cubic HgLaScCd (space group F-43m, no. 216) by HSE03 -> incompressibility 61 GPa
tetragonal ordered AlAs0.25Sb0.75 (space group I-42m, no. 121) by PET-OMAD-S (machine-learned potential) -> incompressibility 54 GPa